Computed values

According to DFT (PBEsol), CuAg3Ge2S4Te2 (P1) has a shear modulus (Hill average) of 18.54 GPa, a Young's modulus (Hill average) of 50.44 GPa, a highest zone-centre vibration of the computed cell of 387.0 cm⁻¹, an energy of mixing from Ag2GeS2Te and Cu2GeS2Te in the Imm2 structure of 0.453 meV/atom, a Poisson's ratio (Hill average) of 0.360 and a longitudinal speed of sound in a polycrystal of 3.943 km/s.

According to MACE-MPA-0 (machine-learned potential), Ti4RhAg (P4/mmm) has a shear modulus (Hill average) of 56.75 GPa, a Young's modulus (Hill average) of 150.2 GPa, an elastic constant C11 of 230.5 GPa, an elastic constant C12 of 95.18 GPa, an elastic constant C13 of 120.2 GPa and an elastic constant C33 of 156.3 GPa.

According to PET-OMat-S (machine-learned potential), MgMn3SeTe3 (C2) has a shear modulus (Hill average) of 12.34 GPa, a Young's modulus (Hill average) of 33.49 GPa, a highest zone-centre vibration of the computed cell of 258.4 cm⁻¹, a Poisson's ratio (Hill average) of 0.356, a longitudinal speed of sound in a polycrystal of 3.571 km/s and a transverse speed of sound in a polycrystal of 1.687 km/s.

According to PET-MAD-S 1.6 (machine-learned potential), Li2HgSiSe2Te2 (Fmm2) has a shear modulus (Hill average) of 14.94 GPa, a Young's modulus (Hill average) of 38.54 GPa, a Poisson's ratio (Hill average) of 0.290, a longitudinal speed of sound in a polycrystal of 3.181 km/s, a transverse speed of sound in a polycrystal of 1.731 km/s and an elastic Debye temperature of 190.9 K.

According to MACE-MPA-0 (machine-learned potential), Ta2W2Mo (I4mm) has a shear modulus (Hill average) of 109.6 GPa, a Young's modulus (Hill average) of 294.1 GPa, an elastic constant C11 of 504.3 GPa, an elastic constant C12 of 203.7 GPa, an elastic constant C13 of 213.2 GPa and an elastic constant C33 of 516.8 GPa.

According to PET-MAD-S 1.6 (machine-learned potential), Mg3Pd4Al2 (P-3m1) has a shear modulus (Hill average) of 41.91 GPa, a Young's modulus (Hill average) of 111.3 GPa, an elastic constant C11 of 187.1 GPa, an elastic constant C12 of 89.82 GPa, an elastic constant C13 of 55.86 GPa and an elastic constant C33 of 191.4 GPa.

According to DFT (PBEsol), silver metaborate (I-42d) has a shear modulus (Hill average) of 84.33 GPa, a Young's modulus (Hill average) of 223.1 GPa, an elastic constant C11 of 342.1 GPa, an elastic constant C12 of 137.8 GPa and an elastic constant C13 of 165.3 GPa.

At the DFT (PBEsol) level, CaPbTi2O6 (Pmm2) shows a shear modulus (Hill average) of 38.84 GPa, a Young's modulus (Hill average) of 98.59 GPa, a Poisson's ratio (Hill average) of 0.269, a longitudinal speed of sound in a polycrystal of 4.622 km/s and a transverse speed of sound in a polycrystal of 2.597 km/s.

At the r2SCAN meta-GGA level, Na2HgGeTeSSe2 (P1) shows a shear modulus (Hill average) of 10.08 GPa, a Young's modulus (Hill average) of 26.83 GPa, a Poisson's ratio (Hill average) of 0.331, a longitudinal speed of sound in a polycrystal of 2.874 km/s and a transverse speed of sound in a polycrystal of 1.444 km/s.

At the PET-OMat-S (machine-learned potential) level, CuAgCdSnSe4 (I-4) shows a shear modulus (Hill average) of 15.92 GPa, a Young's modulus (Hill average) of 43.04 GPa, an elastic constant C11 of 61.52 GPa, an elastic constant C12 of 43.57 GPa, an elastic constant C13 of 41.70 GPa and an elastic constant C33 of 59.87 GPa.

At the DFT (PBEsol) level, MgPbSn4Se3S3 (P2/m) shows a shear modulus (Hill average) of 28.72 GPa, a Young's modulus (Hill average) of 72.98 GPa, a highest zone-centre vibration of the computed cell of 225.6 cm⁻¹, a Poisson's ratio (Hill average) of 0.271, a longitudinal speed of sound in a polycrystal of 3.951 km/s and a transverse speed of sound in a polycrystal of 2.215 km/s.

At the DFT (PBEsol) level, CdPbSTe (Pmm2) shows a shear modulus (Hill average) of 18.70 GPa, a Young's modulus (Hill average) of 47.52 GPa, a Poisson's ratio (Hill average) of 0.270, a longitudinal speed of sound in a polycrystal of 2.939 km/s, a transverse speed of sound in a polycrystal of 1.649 km/s and an elastic Debye temperature of 178.0 K.

At the PET-OMAD-S+D3(BJ) (machine-learned potential) level, Li4ZrS4 (I-42m) shows a shear modulus (Hill average) of 13.32 GPa, a Young's modulus (Hill average) of 34.90 GPa, an elastic constant C11 of 70.60 GPa, an elastic constant C12 of 18.87 GPa, an elastic constant C13 of 24.50 GPa and an elastic constant C33 of 27.93 GPa.

At the CHGNet 0.3.0 (machine-learned potential) level, NaRhF6 (R-3) shows a shear modulus (Hill average) of 5.60 GPa, a Young's modulus (Hill average) of 15.32 GPa, an elastic constant C11 of 24.94 GPa, an elastic constant C12 of 12.90 GPa, an elastic constant C13 of 17.53 GPa and an elastic constant C33 of 32.95 GPa.

At the MACE-MPA-0 (machine-learned potential) level, YGa3Al2 (P-3m1) shows a shear modulus (Hill average) of 22.93 GPa, a Young's modulus (Hill average) of 62.31 GPa, an elastic constant C11 of 113.0 GPa, an elastic constant C12 of 71.29 GPa, an elastic constant C13 of 50.86 GPa and an elastic constant C33 of 96.56 GPa.

At the PET-OMat-S (machine-learned potential) level, B4PAs2Sb (Pmm2) shows a shear modulus (Hill average) of 108.8 GPa, a Young's modulus (Hill average) of 252.1 GPa, a Poisson's ratio (Hill average) of 0.159, a Vickers hardness (empirical estimate) of 16.42 GPa, a longitudinal speed of sound in a polycrystal of 7.338 km/s and a transverse speed of sound in a polycrystal of 4.673 km/s.